AlB2-type scandium diboride
functional: vdW-DF-C09
DOS within ~0.4 eV of E$_F$: 0.299 states/eV per atom

ferroelectric orthorhombic zirconium(IV) oxide, (100) slab, 7.9 Å thick
functional: SevenNet-0+D3(BJ) (machine-learned potential)
remark: doubtful: the cells may differ in a second way, such as a distortion that only some of them made, so their differences needn't come from the stated change
surface energy: 1.43 J/m²
experiment: ZrO2 (amorphous): mean surface energy = 0.5 J/m² (surface in air, drop solution calorimetry)

SnPt$_3$S$_2$Se$_6$, freestanding sheet
functional: r²SCAN
computed bandgap energy: 1.24 eV

L10 NiZn
functional: AM05
remark: doubtful: it includes the strain energy of another functional's geometry
formation energy per atom: -0.27 eV per atom